1. Ge3 Nb4 W1 (I4/mcm): r2SCAN Nb 4d projected DOS at the Fermi level (states/eV per Nb atom) 0.82, W 5d projected DOS at the Fermi level (states/eV per W atom) 0.74, Ge 4s projected DOS at the Fermi level (states/eV per Ge atom) 0.014, Ge 4p projected DOS at the Fermi level (states/eV per Ge atom) 0.13
2. BaIrGe (P213): r2SCAN Ba 5d projected DOS at the Fermi level (states/eV per Ba atom) 0.49, Ir 5d projected DOS at the Fermi level (states/eV per Ir atom) 0.67, Ge 4s projected DOS at the Fermi level (states/eV per Ge atom) 0.050, Ge 4p projected DOS at the Fermi level (states/eV per Ge atom) 0.67